Simulation summary

ordered Cd0.25Zn0.75Se (space group I-42m, #121), (110) facet; r²SCAN; E_surf: 0.40 J/m2
Ni2Co3O8 (space group Imm2, #44), (110) facet; r²SCAN; E_surf: 0.95 J/m2
Ba7Sr8CrO16 (space group C2/m), (100) surface; r²SCAN; E_surf: 0.85 J/m2
rock-salt LaSe (space group Fm-3m), (100) surface; r²SCAN; E_surf: 0.54 J/m2
BiSc2O2 (space group I4/mmm, #139), (101) facet; r²SCAN; E_surf: 0.82 J/m2
Ga3(NO2)4(NO3)16As (space group I-4, #82), (001) facet; r2SCAN+rVV10 (remark: perhaps lowered by a distortion); E_surf: 0.24 J/m2
Zr5As2Te4 (space group C2/m, #12), (101) facet; r2SCAN+D4; E_surf: 0.51 J/m2
Ti3Ni4Si4 (space group Immm, #71), (015) facet, spin-unpolarized; r²SCAN; E_surf: 2.25 J/m2
Ca2Ta2O7 (space group Imma), (100) surface; r²SCAN; E_surf: 1.46 J/m2
Au5InSi (space group P4/mmm, #123), (103) facet; r²SCAN; E_surf: 0.69 J/m2
CaFe2O4 (space group Cmcm, #63), (110) facet; r2SCAN+U+rVV10; E_surf: 1.26 J/m2
ThPdGa5 (space group P4/mmm, #123), (001) facet; r²SCAN; E_surf: 1.03 J/m2
Mo11NiSi24 (space group P1, #1), (02-1) facet, spin-unpolarized; r²SCAN; E_surf: 1.82 J/m2
Pd5Ge2 (space group C2/c), (11-2) surface; RPBE; E_surf: 0.85 J/m2
PrCu2Ge2 (space group I4/mmm, #139), (112) facet; r²SCAN; E_surf: 1.27 J/m2
Ca16CuSi7O32 (space group P1), (11-1) surface; r²SCAN; E_surf: 1.04 J/m2
RuRh (space group Pmma, #51), (102) facet; r²SCAN; E_surf: 2.72 J/m2
TiTa2C2 (space group C2/c, #15), (131) facet; r²SCAN; E_surf: 2.24 J/m2
Rb2SbBr5 (space group Pnma, #62), (011) facet; r2SCAN+rVV10 (remark: perhaps lowered by a distortion); E_surf: 0.22 J/m2
Zr2Al4C5 (space group R-3m, #166), (01-15) facet; r²SCAN; E_surf: 1.71 J/m2
ScTi2N2 (space group Immm, #71), (011) facet; r²SCAN; E_surf: 2.31 J/m2
Ti4CN3 (space group R-3m, #166), (01-18) facet; PBEsol; E_surf: 1.61 J/m2
Nb5S4 (space group I4/m, #87), (310) facet; r²SCAN; E_surf: 1.08 J/m2
ordered Ba0.8Sr0.2HfO3 (space group R-3m, #166), (01-15) facet; r²SCAN; E_surf: 1.24 J/m2
IrZn4 (space group I4/m, #87), (110) facet; PBEsol; E_surf: 1.25 J/m2
MgGa2SnN4 (space group I-42m, #121), (102) facet; r²SCAN; E_surf: 1.88 J/m2
RbPrTe4 (space group P4/nbm, #125), (001) facet; r²SCAN; E_surf: 0.26 J/m2
Ni25Si9 (space group P-3, #147), (10-10) facet, spin-unpolarized; r²SCAN; E_surf: 2.16 J/m2
Mg16HfSn7Ge8P32 (space group I-4, #82), (100) facet; r²SCAN; E_surf: 1.29 J/m2
Mg4PdGa (space group I422, #97), (321) facet; r²SCAN; E_surf: 0.95 J/m2
α-Ti3SiC2, (10-10) facet; r²SCAN; E_surf: 2.07 J/m2
CrP3O9 (space group Cc), (110) surface; r2SCAN+U+rVV10 (remark: may be polar); E_surf: 1.26 J/m2